Computed values

interstitial hydrogen close to the interface of SiO2 with the (1-100) face of 4H-SiC (5.6 Å into the 4H-SiC from interface 2, bonded to 1 C at charge +1, bonded to 4 Si at charge -1) was studied in HSE06 (remark: one site in one model; a metastable level; this method missed its lab check; includes rebonding), where its vertical 0 → +1 trap level referenced to the VBM of 4H-SiC equals -0.19 eV, its reorganisation energy released in charge state +1 after vertical charge transition from 0 equals 2.57 eV and its mass-weighted distortion ΔQ (+1/0) equals 1.7 amu^½ Å.